| formula | space group | method | result |
|---|---|---|---|
| Ta3FeRu2 | Cmmm | r2SCAN, with independent particles | imaginary part of the film's refractive index at 248 nm 2.96; thin-film refractive index (n) at λ = 248 nm 2.54 |
| tetragonal CaCd4O5 | I4/m, tetragonal | Boltzmann equation in r2SCAN | proportion of κL due to wave-like phonon tunnelling at room temperature (Boltzmann equation, r2SCAN) 6.01 %; κph anisotropy ratio (max/min, 300 K, r2SCAN-BTE) 1.05; r2SCAN BTE phonon thermal conductivity κph in the direction of poorest heat conduction at room temperature 7.23 W/m-K; mean relative phonon linewidth at room temperature (r2SCAN) 4.6 %; average lattice thermal conductivity at room temperature from the Boltzmann transport equation with r2SCAN 7.49 W/m-K |
| Ba2MnTe3 | Pnma | HSE06 hybrid DFT | calculated Eg^dir 2.06 eV; bandgap calculated with spin–orbit coupling (SOC) 1.89 eV |
| orthorhombic CeFe2Al8 | Pbam, orthorhombic | r2SCAN meta-GGA | magnetic moment 0.00 Bohr magnetons per atom |